Computed values

HfGeO4 (space group Cmmm), (100) surface plane, 9.7 Å film; PBE; electron affinity 7.19 eV
3R-MoS2, sheet, 2 layers; RPBE (remark: doubtful); electron affinity 4.05 eV; vs lab value: MoS2 (P63/mmc): electron affinity = 4 eV
InF3 (space group R-3c), (11-20) surface plane, 5.4 Å film; LDA; electron affinity 6.56 eV
Zn5S4Se (space group Cm), (010) surface plane, 3.8 Å film; PBE; electron affinity 2.96 eV